Simulation summary

With DFT-PBEsol, we obtain for the (010) surface plane of Au5CoIn4 (Cm, #8) (6.6 Å film) (remark: doubtful) a density of states within about 0.2 eV of the Fermi energy of 0.601 states/eV per atom, a spin polarisation of the electronic states near the Fermi level of -20.83 % and a maximum atom-resolved spin moment of 1.318 μ_B.
With DFT-PBEsol, we obtain for a (110) thin film of HfScZn2 (about 9 Å thick, with Y for the outermost Hf) a density of states within about 0.2 eV of the Fermi energy of 1.049 states/eV per atom.